DFT results

[r2SCAN meta-GGA] SrMg₂Ge₂O₇ in Cmcm: formation enthalpy = -2.50 eV per atom
[r2SCAN meta-GGA] MgPtSn in F-43m: crystallographic density Dx = 8.99 g/cm^3, energy relative to the most stable decomposition products = -35 meV per atom, cohesive energy = 4.28 eV per atom, D(EF) = 0.41 per eV per atom
[DD-r²SCANH with spin-orbit coupling] MgCd2P2 in P-3m1: computed band gap Eg = 1.08 eV
[r²SCAN+rVV10] Sr₂AgPI₂ in P6₃/mmc: crystallographic density Dx = 4.78 g/cm^3, energy relative to the most stable decomposition products = 37 meV per atom, cohesive energy = 3.64 eV per atom
[r²SCAN+rVV10] GaHf₂AsTe₂ in P4̄m2: magnetic moment per atom = 0.00 μB per atom
[r²SCAN+rVV10 with independent particles and HSE06's gap] CaSnSiS₄ in P2₁: ion-clamped dielectric constant within the independent-particle approximation (IPA) = 6.66, polarization anisotropy of the absorption onset = 0.46 eV, photovoltaic efficiency limit for an absorber thickness of 500 nm = 10.1 %, absorption coefficient at 589 nm = 0.00 per μm
[HSE06 hybrid DFT] Sr₂NbN₃ in C2/c: computed band gap Eg = 3.31 eV
[r2SCAN meta-GGA] Na5BiMo4O16 in I41/a: crystallographic density Dx = 4.25 g/cm^3, energy relative to the most stable decomposition products = 1 meV per atom, cohesive energy = 5.06 eV per atom
[r²SCAN+rVV10] Mg₄As₂S in Fd3̄m: formation enthalpy = -0.90 eV per atom
[r²SCAN+rVV10] Na4BaBi2 in R-3m: magnetic moment per atom = 0.00 μB per atom
[r2SCAN meta-GGA] alpha-sodium metavanadate: crystallographic density Dx = 2.92 g/cm^3, energy relative to the most stable decomposition products = -63 meV per atom, cohesive energy = 5.36 eV per atom [measured: density 2.91 g/cm³ (α, monoclinic, single crystal, calculated from measured cell, X-ray density)]
[r2SCAN meta-GGA] TlLuSe2 in R-3m: static εr = 22.8